Simulation summary

Calculations on Ca on Zr's site next to Ti on Zr's site in monoclinic ZrO2 (space group P21/c) (charge -2, atom: Ti with 7 O at 1.79 to 2.66 Å, part of the defect) with r²SCAN yield a ground-state q_Bader(Ti) of 2.29 e.

Calculations on a Ti atom (in Br2HOTi; bonded to O and 2 Br, and to 2 O of the surface) of the adsorbed product of the step O-TiBr3* + H2O → O-TiBr2(OH)* + HBr (earlier: TiBr4 binds at O-H and loses Br as HBr) on hydroxyl-covered anatase TiO2(001) with a terminal OH density of 4.7 × 10¹⁴ cm⁻² (adsorbed at an areal density of 0.78/nm²) with r2SCAN on r2SCAN+rVV10 geometries (remark: the real surface's full reconstruction is left out; the product may have lower forms) yield a ground-state partial charge on Ti from Bader analysis of 2.08 e, a Bader atomic charge q(Ti) in the core-hole final state, hole charge counted of 1.83 e and a Bader electron gain ΔN of the adsorbate in response to core ionization (overestimates the transferred charge) of 0.55.

With r2SCAN on r2SCAN+rVV10 geometries, we obtain for a Ti atom (in C6H18N3Ti; bonded to 3 N, and to 2 O of the surface) of the adsorbed product of the step O-H* + Ti(NMe2)4 → O-Ti(NMe2)3* + HNMe2 on hydroxylated hexagonal La2O3(0001) with a surface OH concentration of 10.0 × 10¹⁴ cm⁻² (adsorbed at an areal density of 0.83/nm²) (remark: one of several forms of this termination; the surface is metastable, as it has a lower form; the product may have lower forms) a ground-state partial charge on Ti from Bader analysis of 2.14 e.

With r2SCAN on r2SCAN+rVV10 geometries, we obtain for a Ti atom (in I3Ti; bonded to 3 I, and to 3 N of the surface) of the adsorbed product of the step N-H* + TiI4 → N-TiI3* + HI on NH-terminated TiN(111) (1 ML of NH on the sites of the next N layer) (adsorbed at an areal density of 1.08/nm²) (remark: an idealized termination; the product may have lower forms) a ground-state partial charge on Ti from Bader analysis of 1.88 e, a Bader atomic charge q(Ti) in the core-hole final state, hole charge counted of 1.51 e and a Bader electron gain ΔN of the adsorbate in response to core ionization (overestimates the transferred charge) of 1.21.

Calculations on a Ti atom (bonded to 5 N at 1.99 to 2.16 Å; 2.2 Å from the defect's centre; in the electrode's outer plane) at C on O's site (in the electrode's outer plane) in a stack of amorphous Ta2O5 sandwiched between TiN(001) electrodes with 5.2 additional O atoms/nm² with r²SCAN (remark: one small model of the interface; includes a wider rearrangement of the stack; atoms move off their sites) yield a Bader partial charge q of titanium (ground state) of 1.94 e.

Calculations on a surface Ti atom (bonded to 9 Ti, and to 2 Cl and W of the adsorbate; 0.3 Å above the adsorbate-free surface's top heavy atom; one of 2 alike) beside the adsorbed product of the step WCl5 → WCl4* + Cl* on bare Ti(0001) (coverage 0.84 per nm²) with r2SCAN on r2SCAN+rVV10 geometries (remark: the product may have lower forms) yield a ground-state partial charge on Ti from Bader analysis of 0.57 e and a Bader atomic charge q(Ti) in the core-hole final state, hole charge counted of 0.00 e.

With r²SCAN, we obtain for titanium diffusion via vacancies in MoP (space group P-6m2) (substituting for Mo, as a complex with a vacant Mo site) (remark: a structure wasn't relaxed in its final electronic state) a Bader charge on Ti at the saddle point of 1.43 e, a Ti magnetic moment at the saddle point of 0 Bohr magnetons, a relaxation volume ΔV_rel at the transition state of 5.9 Å³ and a minimum Ti-P distance at the transition state of 2.45 Å.

With r²SCAN, we obtain for titanium diffusing interstitially in CW (space group P-6m2) a Bader charge on Ti at the saddle point of 0.91 e, a Ti magnetic moment at the saddle point of 0 Bohr magnetons, a relaxation volume ΔV_rel at the transition state of 16.1 Å³, a minimum Ti-C distance at the transition state of 2.15 Å and a minimum Ti-W distance at the transition state of 2.18 Å.

With r²SCAN, we obtain for Ti on W's site in W (space group Pm-3n) (the lowest of the inequivalent sites) a QTAIM atomic charge q(Ti) of 1.29 e, a local magnetic moment on Ti of 0 Bohr magnetons, a relaxation volume ΔV_rel of -0.3 Å³ and a closest Ti-W contact of 2.52 Å.

With r²SCAN, we obtain for a Ti atom (bonded to 4 O at 1.75 to 2.37 Å and 3 N at 2.13 to 2.39 Å; bonded to the added N; 0.9 Å outside the electrode's outer plane) at interstitial N (in the electrode's outer plane) in a stack of stack of HfO2 (monoclinic, (010) orientation) between TiN(001) electrodes with its oxygen content raised by 7.5 atoms/nm² (remark: one small model of the interface; includes a wider rearrangement of the stack) a Bader partial charge q of titanium (ground state) of 2.15 e.

With r²SCAN, we obtain for Ti migration by the interstitial mechanism in Ni2Si (space group Pnma) (axes b < a < c) a Bader charge on Ti at the saddle point of 1.33 e, a Ti magnetic moment at the saddle point of 0 Bohr magnetons, a relaxation volume ΔV_rel at the transition state of 26.2 Å³, a minimum Ti-Ni distance at the transition state of 2.17 Å and a minimum Ti-Si distance at the transition state of 2.34 Å.

With r2SCAN on r2SCAN+rVV10 geometries, we obtain for a surface Ti atom (bonded to 7 Si, and to F and C of the adsorbate; level with the adsorbate-free surface's top heavy atom; one of 2 alike) beside intact adsorbed CF2 on clean C54-TiSi2(001) slab (adsorbed at an areal density of 0.64/nm²) (remark: the thin slab distorts; the surface is metastable, as it has a lower form; at best metastable, as a reacted form is lower) a ground-state partial charge on Ti from Bader analysis of 1.27 e and a Bader atomic charge q(Ti) in the core-hole final state, hole charge counted of 0.87 e.